Task: estimate the harmonic transition-state theory on RPBE//rev-vdW-DF2 result for the reaction Hf(cyclo[CCHCHCHCH])CpCl2* → HfCpCl2* + cyclo[CCHCHCHCH]* on Hf/N-terminated HfN(100) (remark: the saddle is mainly another motion than the bond's breaking).
Answer: log10 of the forward rate constant in s⁻¹ (200 °C) 3.0, log10 of the forward rate constant in s⁻¹ (300 °C) 4.7, log10 of the forward rate constant in s⁻¹ (400 °C) 5.9 and log10 of the backward rate constant in s⁻¹ (300 °C, per site at unit coverages) 5.8

Task: estimate the harmonic transition-state theory on optB88-vdW//rev-vdW-DF2 result for the reaction Pt(PF3)* → Pt* + PF3* on Si-terminated PtSi(011) (axes b < a < c) precovered with 12.7 Pt per nm² (1.58 nm² surface supercell) (remark: the same calculation in rev-vdW-DF2 missed its lab check on clean surfaces' barriers; the surface itself rearranges; the layer rearranges into a lower form than its reference; an adsorbed state may be short-lived; the layer has a lower arrangement that the search missed; the barrier may be far too high, as the path may not begin at the reactant's lowest pose; counts from the reactant's rearranged layer; the top may be too high, as its layer is in a higher form than the reactant's; the layer is metastable; only an estimate, as no saddle converged).
Answer: log10 of the forward rate constant in s⁻¹ (200 °C) 6.1, log10 of the forward rate constant in s⁻¹ (300 °C) 7.1 and log10 of the forward rate constant in s⁻¹ (400 °C) 7.8

Task: estimate the harmonic transition-state theory on r²SCAN+rVV10//rev-vdW-DF2 result for the reaction Ta(NH2)Cp2* → TaCp2* + NH2* on N-terminated ε-TaN(10-11) (remark: the same calculation in rev-vdW-DF2 missed its lab check on barriers).
Answer: log10 of the forward rate constant in s⁻¹ (200 °C) 7.5, log10 of the forward rate constant in s⁻¹ (300 °C) 8.3, log10 of the forward rate constant in s⁻¹ (400 °C) 8.9 and log10 of the backward rate constant in s⁻¹ (300 °C, per site at unit coverages) -2.2

Q: What does harmonic transition-state theory on r²SCAN+rVV10//rev-vdW-DF2 give for the reaction Ru(Cp)* + O* → Ru* + cyclo[CH(O)CHCHCHCH]* on Ru(10-15) (remark: the same calculation in rev-vdW-DF2 missed its lab check on barriers; an adsorbate's ring lies on the surface, and has nearly left its metal; the saddle is only one stage's, and another may be higher; the barrier may be far too high, as the path may not begin at the reactant's lowest pose; DFT didn't follow the whole path)?
A: The log10 of the forward rate constant in s⁻¹ (200 °C, per site at unit coverages) is -14.0, the log10 of the forward rate constant in s⁻¹ (300 °C, per site at unit coverages) is -9.3 and the log10 of the forward rate constant in s⁻¹ (400 °C, per site at unit coverages) is -6.0.

Q: What does harmonic transition-state theory on optB88-vdW//rev-vdW-DF2 give for the reaction Co(tmeda)Cl2* → CoCl2* + tmeda* on Co/Si-terminated CoSi(100) precovered with 10.2 H per nm² (1.56 nm² cell, tmeda: tetramethylethylenediamine) (remark: the same calculation in rev-vdW-DF2 missed its lab check on clean surfaces' barriers; the barrier may be too high, as the path starts above the reactants' lowest state; only an estimate, as no saddle converged; may be too fast, as any rise to the separated fragments isn't counted)?
A: The log10 of the forward rate constant in s⁻¹ (200 °C) is 7.9, the log10 of the forward rate constant in s⁻¹ (300 °C) is 9.4, the log10 of the forward rate constant in s⁻¹ (400 °C) is 10.4 and the log10 of the reaction probability per collision from the gas (300 °C, if the layer doesn't block it) is -0.8.

Q: What does harmonic transition-state theory on rev-vdW-DF2 give for the reaction Rh(cod)(Cp)* → Rh(Cp)* + cod* on Rh(100) (cod: 1,5-cyclooctadiene) (remark: this method missed its lab check on barriers; a much lower path may exist; DFT didn't follow the whole path)?
A: The log10 of the forward rate constant in s⁻¹ (200 °C) is -8.3, the log10 of the forward rate constant in s⁻¹ (300 °C) is -4.4, the log10 of the forward rate constant in s⁻¹ (400 °C) is -1.7, the log10 of the backward rate constant in s⁻¹ (300 °C, per site at unit coverages) is -20.1 and the log10 of the reaction probability per collision from the gas (300 °C) is -4.6.

Task: estimate the harmonic transition-state theory on r²SCAN+rVV10//rev-vdW-DF2 result for the reaction Ni(tmeda)(C2H5)Cl* → Ni(tmeda)(C2H4)Cl* + H* on Al-terminated NiAl(100) (tmeda: tetramethylethylenediamine) (remark: the same calculation in rev-vdW-DF2 missed its lab check on barriers; a bond is so stretched that an adsorbate may be little more than its pieces; a pose with a barely broken bond is lower; the path may rise further; only an estimate, as no saddle converged).
Answer: log10 of the forward rate constant in s⁻¹ (200 °C) 11.5, log10 of the forward rate constant in s⁻¹ (300 °C) 11.8 and log10 of the forward rate constant in s⁻¹ (400 °C) 12.1

Q: What does harmonic transition-state theory on optB88-vdW//rev-vdW-DF2 give for the step CH$_{3}$CH(CH$_{3}$)OH* → CH$_{3}$C(CH$_{3}$)OH* + H* on hfac-precovered Ir(111) (1.9 hfac/nm²) (1.61 nm² cell, hfac: hexafluoroacetylacetonate) (remark: the same calculation in rev-vdW-DF2 missed its lab check on clean surfaces' barriers; the barrier may be too low, as DFT didn't follow the whole path; may be too fast, as any rise to the separated fragments isn't counted)?
A: The log10 of the forward rate constant in s⁻¹ (200 °C) is 9.1, the log10 of the forward rate constant in s⁻¹ (300 °C) is 10.0 and the log10 of the forward rate constant in s⁻¹ (400 °C) is 10.6.